First-principles data

RPBE//rev-vdW-DF2 gives the elementary step CHCHCH* + * → C2H2* + CH* on Mo(110) (remark: not checked against measurements) a surface reaction energy ΔE, each adsorbate in its own cell of -1.22 eV.

r2SCAN+rVV10//rev-vdW-DF2 gives the reaction CCHC* → CHC* + C* on Ru(0001) precovered with 3.9 CO per nm² (surface cell area 1.02 nm²) (remark: not checked against measurements) a surface reaction energy ΔE, each adsorbate in its own cell of -0.29 eV.

r2SCAN+rVV10//rev-vdW-DF2 gives the reaction Si(CH3)(OCH(CH2N(CH3)2)(CH3))* → dmap* + SiCH3* on Cu(111) (dmap: 1-dimethylamino-2-propoxide) (remark: not checked against measurements) a surface reaction energy ΔE, each adsorbate in its own cell of 0.47 eV.

HSE06-D3(BJ)//r2SCAN+rVV10 gives the reaction OH* + BuSH → SBu* + H2O (BuSH = butanethiol) on hydroxylated α-cristobalite SiO2(101) (4.9 single silanols/nm²) (1.63 nm² supercell) (remark: not checked against measurements) a reaction energy from the separated reactants to the separated products of 0.12 eV.